DFT results

compound, space group, functional, result
Cr3Ge, "Fm-3m, #225", vdW-DF-cx, density of states within about 0.2 eV of the Fermi level 0.891 states/eV per atom; mean Fermi velocity 2.332 10⁵ m/s; spin polarisation near the Fermi level -26.03 %; largest spin moment on one atom 1.261 μB
Ca2SnN2, C2/m, MS0, density of states within about 0.2 eV of the Fermi level 0.114 states/eV per atom